Computed values

DFT (PBEsol) gives the band of the torsion of OH bonded to Si (one mode per cell) at the reacting site after the step Hf-O-H* + ZnEt2 → Hf-O-ZnEt* + C2H6 (earlier: HfCl4 binds at O-H and loses Cl as HCl, then H2O replaces the grafted group's Cl with OH, releasing HCl (three times)) on hydroxylated (101) face of α-cristobalite SiO2 with 4.9 OH nm⁻² present as single silanols (computational cell 1.6 nm² in area) (remark: such values missed their lab check in r2SCAN+rVV10; another conformer than in r2SCAN+rVV10; the product may have lower forms) a band position (harmonic approximation) of 934 1/cm.